{"formula": "triclinic C9H7BrCuN3O2", "sg": "P-1, #2", "xc": "r²SCAN and r²SCAN+rVV10", "static dielectric constant ε_0": 5}
{"formula": "monoclinic CuP2", "sg": "P21/c, #14", "xc": "r2SCAN", "static dielectric constant ε_0": 15}
{"formula": "CaMg2P2", "sg": "P-3m1", "xc": "r2SCAN", "static dielectric constant ε_0": 13}
{"formula": "monoclinic SrTa2O6", "sg": "C2/m, #12", "xc": "r2SCAN", "static dielectric constant ε_0": 12, "observed": "SrTa2O6 (phase not stated): static permittivity = 110"}
{"formula": "triclinic FeTe6O13", "sg": "P-1, #2", "xc": "r²SCAN+U and HSE06", "static dielectric constant ε_0": 29}
{"formula": "CaPd(BO3)2", "sg": "R-3", "xc": "r2SCAN", "static dielectric constant ε_0": 10}
{"formula": "SrLaMnSnO6", "sg": "P1", "xc": "r²SCAN+U and HSE06", "static dielectric constant ε_0": 20}
{"formula": "tetragonal Ba4Sn3O10", "sg": "I4/mmm, #139", "xc": "r2SCAN", "static dielectric constant ε_0": 17}
{"formula": "Cu3TaSe3S", "sg": "R3m", "xc": "r2SCAN", "static dielectric constant ε_0": 7}
{"formula": "trigonal MgInMoF6", "sg": "P-31c, #163", "xc": "r²SCAN+U and HSE06", "static dielectric constant ε_0": 10}
{"formula": "Ca3Ga2P4", "sg": "C2/c", "xc": "r2SCAN", "static dielectric constant ε_0": 19}
{"formula": "orthorhombic Li4Ca(BO3)2", "sg": "Pnnm, #58", "xc": "r2SCAN", "static dielectric constant ε_0": 9}
{"formula": "eldfellite-type NaV(SO4)2", "xc": "r²SCAN+U and HSE06", "static dielectric constant ε_0": 7}
{"formula": "orthorhombic In5As3Se3", "sg": "Pmm2, #25", "xc": "r²SCAN and r²SCAN+rVV10", "static dielectric constant ε_0": 13}
{"formula": "rhombohedral Ba4Nb2TeO12", "sg": "R3m, #160", "xc": "r2SCAN", "static dielectric constant ε_0": 29}
{"formula": "tetragonal CaAg2F8", "sg": "I422, #97", "xc": "r2SCAN", "static dielectric constant ε_0": 5}
{"formula": "tetragonal HoBi2O4Br", "sg": "P4/mmm, #123", "xc": "r2SCAN", "static dielectric constant ε_0": 23}
{"formula": "orthorhombic Ca2PN3", "sg": "Cmce, #64", "xc": "r2SCAN", "static dielectric constant ε_0": 15}
{"formula": "triclinic Sr6Nb2O11", "sg": "P1, #1", "xc": "r2SCAN", "static dielectric constant ε_0": 16}
{"formula": "perovskite NaCoF3", "xc": "r²SCAN+U and HSE06", "static dielectric constant ε_0": 8}
{"formula": "Ba2Sc2O5", "sg": "C2/c", "xc": "r2SCAN", "static dielectric constant ε_0": 16}
{"formula": "CaLaFeTiO6", "sg": "Pc", "xc": "r²SCAN+U and HSE06", "static dielectric constant ε_0": 44}
{"formula": "rhombohedral ordered Mg0.2Cd0.8Se", "sg": "R3m, #160", "xc": "r²SCAN and r²SCAN+rVV10", "static dielectric constant ε_0": 9}
{"formula": "β-BaZrF6", "xc": "r2SCAN", "remark": "has imaginary modes", "static dielectric constant ε_0": 10}
{"formula": "Zn2GeTe4", "sg": "I-42m", "xc": "r²SCAN and r²SCAN+rVV10", "static dielectric constant ε_0": 12}
{"formula": "monoclinic SrMn4O8", "sg": "C2/m, #12", "xc": "r²SCAN+U and HSE06", "static dielectric constant ε_0": 10}
{"formula": "monoclinic CuMo2SbO8", "sg": "C2/c, #15", "xc": "r2SCAN", "static dielectric constant ε_0": 25}
{"formula": "trigonal Ca2SnSe3", "sg": "P-3m1, #164", "xc": "r²SCAN and r²SCAN+rVV10", "static dielectric constant ε_0": 30}
{"formula": "tetragonal Sm2Ti2O5S2", "sg": "I4/mmm, #139", "xc": "r2SCAN", "static dielectric constant ε_0": 48}
{"formula": "orthorhombic NdCrS3", "sg": "Pnma, #62", "xc": "r²SCAN and PBEsol+U", "static dielectric constant ε_0": 21}
{"formula": "rhombohedral InGaO3", "sg": "R-3, #148", "xc": "r2SCAN", "static dielectric constant ε_0": 13}
{"formula": "Rb3AlO3", "sg": "C2/m", "xc": "r2SCAN", "static dielectric constant ε_0": 9}